DFT results

MgO (magnesium oxide) [Fm-3m], Na–H defect pair (Na_Mg–H_i), charge 0, Cs symmetry, atom: the defect's H, with 1 O, 1 Na and 2 Mg as neighbours by r2SCAN -> single-atom (Einstein) wavenumber (stiffest axis, with all other atoms held) 3505 cm-1, single-atom (Einstein) wavenumber (middle axis, with all other atoms held) 1142 cm-1, single-atom (Einstein) wavenumber (softest axis, with all other atoms held) 842 cm-1
wurtzite GaN [P63mc], Li on Ga's site next to Sc on Ga's site, charge -2, Cs symmetry, local vibrational mode: the highest of 9, mostly of atoms other than the defect's Li by r2SCAN (remark: may lie within the host's longitudinal optical band) -> harmonic wavenumber 761 cm-1